r2SCAN+rVV10 shifted to the HSE06 gap run on trigonal Rb3TlW2S8 (space group P-3m1) finished: n∞ = 2.34, high-frequency relative permittivity = 5.46, refractive index at 589 nm = 2.66, optical anisotropy Δn in the long-wavelength limit = 0.001, refractive-index anisotropy at 589 nm = 0.095, direct absorption edge (α = 1 μm⁻¹) = 2.60 eV
r2SCAN+rVV10 run on orthorhombic Y5Pd2Te2 (space group Cmce) finished: average Bader volume of Y = 17.3 Å^3, average Bader volume of Pd = 33.0 Å^3, average Bader volume of Te = 41.3 Å^3
DFT (r2SCAN) run on orthorhombic Hf3Nb2B6 (space group Cmmm) finished: product of resistivity and electron mean free path along the least favourable axis = 33.0 ×10⁻¹⁶ Ω m²
r2SCAN+rVV10 run on K3NaMgCl6 (space group R-3c) finished: electron effective mass mn* (density of states) = 0.43 m0, effective density of states in the conduction band at 300 K = 7e+18 cm^-3, CB1–CB2 separation = 1.46 eV, hole eff. mass = 8.0 m0, mh* (DOS) = 20 m0, effective valence band density of states (300 K) = 2.2e+21 cm^-3
DFT (r2SCAN) run on monoclinic ErMoO4F (space group P21/c) finished: cell volume per atom = 13.6 A^3/atom
DFT (r2SCAN) run on orthorhombic BaCoPuS3 (space group Cmcm) finished: μ_Co = -1.87 Bohr magnetons, μ_Pu = 4.71 Bohr magnetons
r2SCAN+rVV10 run on TlCuPaSe4 (space group P21/m) finished: average Bader charge of Tl = 0.62 e, average Bader charge of Cu = 0.36 e, average Bader charge of Pa = 2.11 e, average Bader charge of Se = -0.77 e
DFT (r2SCAN) run on tetragonal Sc5Mg4Ti (space group P4/mmm) finished: titanium electric field gradient (Vzz) = 2.35 ×10²¹ V/m², ηQ(Ti) = 0.00, magnitude of the Ti quadrupole coupling constant = 14.0 MHz, maximum titanium nuclear quadrupole resonance (NQR) frequency = 3.01 MHz
DFT (r2SCAN) run on orthorhombic Hf3Zr7 (space group Immm) finished: Hf–Zr nearest-neighbor distance = 2.84 Å, nearest-neighbour Zr–Zr distance = 3.08 Å
r2SCAN+U run on rhombohedral Ba4Mn3ThO12 (space group R-3m) finished: in-plane (ab) electron effective mass = 25 m0, effective mass of electrons along the crystallographic c axis = 31 m0
DFT (r2SCAN) run on rhombohedral Ta3V8Pt (space group R3m) finished: bare conduction-electron plasma energy Ep = 3.14 eV, lowest bare plasma energy over all polarisations = 2.83 eV, lowest bulk plasmon energy = 16.07 eV, absorptance averaged over the solar spectrum in the opaque limit = 37 %, visible light transmittance of a 10 nm film = 14 %, energy width ΔE of the hyperbolic window = 0.00 eV
DFT (r2SCAN) run on Pb4Gd3BiO14 (space group R-3m) finished: energy above hull (E_hull) = 3 meV atom⁻¹, E_coh = 4.96 eV atom⁻¹, density ρ = 9.18 g/cm3, spin-orbit-corrected formation energy per atom = -1.922 eV atom⁻¹
r2SCAN+rVV10 run on orthorhombic Pb2BiAuTe2S3 (space group Pmmn) finished: C_abs/V of a small sphere in water (400–700 nm) = 6.1 μm²/μm³, C_abs/V of a small sphere in water (700–1350 nm) = 3.5 μm²/μm³
DFT (r2SCAN) run on tetragonal Y2ZrIr4Ga3 (space group P-4m2) finished: Re εr at 633 nm wavelength = 4.3, imaginary dielectric function ε2(633 nm) = 16
r2SCAN+rVV10 shifted to the HSE06 gap run on Cs3RhO3 (space group Cmcm) finished: calculated absorption onset relative to the band gap = 0.24 eV, direct absorption edge (α = 10 μm⁻¹) = 3.88 eV, α_direct at λ = 589 nm = 0.00 per μm, ideal solar conversion efficiency of a 0.5 micron thick PV cell without phonon-assisted absorption = 5.8 %
r2SCAN+rVV10 run on monoclinic LiNO2·H2O (space group P21/c) finished: C46 = 0.6 GPa
r2SCAN+rVV10 run on orthorhombic Cs2NiWS4 (space group Fddd) finished: cesium electric field gradient (Vzz) = -4.74 ×10²¹ V/m², ηQ(Cs) = 0.42, magnitude of the Cs quadrupole coupling constant = 0.393 MHz, maximum cesium nuclear quadrupole resonance (NQR) frequency = 0.083 MHz, nickel electric field gradient (Vzz) = -2.56 ×10²¹ V/m², ηQ(Ni) = 0.16
DFT (r2SCAN) run on tetragonal YRu2Ga2B (space group P4/mmm) finished: imaginary dielectric function ε2 (interband only) at 0.5 eV = 48, imaginary dielectric function ε2 (interband only) at 0.75 eV = 44, imaginary dielectric function ε2 (interband only) at 1 eV = 36, imaginary dielectric function ε2 (interband only) at 1.25 eV = 21, imaginary dielectric function ε2 (interband only) at 1.5 eV = 14, imaginary dielectric function ε2 (interband only) at 2 eV = 15
DFT (r2SCAN) run on monoclinic Sc2Mg3Ag2 (space group C2/m) finished: L* (CIELAB colour) = 79, color coordinate a* = 2, b* coordinate in CIELAB colour space = 6, C* (CIELAB color) = 6
DFT (r2SCAN) run on V2CrIr5 (space group Pbam), 193Ir Mössbauer spectrum finished: ⟨δ⟩ relative to Ir metal = 0.90 mm/s
DFT (r2SCAN) run on Sr4In2Ga (space group R-3m) finished: magnetic moment per atom = 0.14 Bohr magnetons per atom
DFT (r2SCAN) run on orthorhombic La3Co2Sn7 (space group Cmmm) finished: reflectivity for light of wavelength 450 nm = 52 %, reflectivity for light of wavelength 550 nm = 54 %, reflectivity for light of wavelength 633 nm = 54 %, reflectivity for light of wavelength 650 nm = 54 %
DFT (r2SCAN) run on rhombohedral Ce4CO3 (space group R-3m) finished: average Bader volume of Ce = 19.3 Å^3, average Bader volume of C = 16.0 Å^3, average Bader volume of O = 12.5 Å^3
DFT (r2SCAN) run on tetragonal Y2Ni3CuGe4 (space group P-4m2) finished: imaginary dielectric function ε2 (interband only) at 3 eV = 10, imaginary dielectric function ε2 (interband only) at 5 eV = 9.7
DFT (r2SCAN) run on tetragonal CoIr4Ga5 (space group P4/mmm) finished: enthalpy of formation = -0.40 eV atom⁻¹
DFT (r2SCAN) run on orthorhombic Sc3Mg2Zr2 (space group Cmmm) finished: magnesium electric field gradient (Vzz) = -1.12 ×10²¹ V/m², ηQ(Mg) = 0.56, magnitude of the Mg quadrupole coupling constant = 5.37 MHz, maximum magnesium nuclear quadrupole resonance (NQR) frequency = 1.53 MHz, zirconium electric field gradient (Vzz) = 6.07 ×10²¹ V/m², ηQ(Zr) = 0.36
r2SCAN+rVV10 run on In3Bi2 (space group C2/c) finished: Re εr at 633 nm wavelength = -13, imaginary dielectric function ε2(633 nm) = 32
r2SCAN with spin–orbit coupling run on triclinic C8H6ClN3O (space group P-1) finished: magnitude of the valence-band spin splitting = 0.00 meV, α (VB spin splitting) = 0.00 eV Å, spin-orbit-induced spin splitting in the conduction band = 0.00 meV, linear spin-splitting coefficient of the conduction band = 0.00 eV Å
DFT (r2SCAN) run on tetragonal Zr2Fe2Ga (space group P4/mbm) finished: logarithmic volume derivative of the magnetic moment = 1.15, K = 114 GPa
r2SCAN+rVV10 run on triclinic C14H18N12O8Zn (space group P-1) finished: C11 = 23.9 GPa, C12 = 19.0 GPa, C13 = 12.4 GPa, C22 = 36.8 GPa, C23 = 5.2 GPa, C33 = 25.3 GPa
DFT (r2SCAN) run on tetragonal NiCu12Au3 (space group P4/mmm) finished: electronic density of states N(EF) with SO coupling = 0.24 per eV per atom
DFT (r2SCAN) run on orthorhombic La3PdZn3 (space group Imm2) finished: modulus of rigidity = 9.3 GPa, Young's modulus (Y) = 26.2 GPa, Poisson coefficient = 0.41, density ρ = 6.77 g/cm3, K = 44.5 GPa, universal anisotropy factor AU = 6.0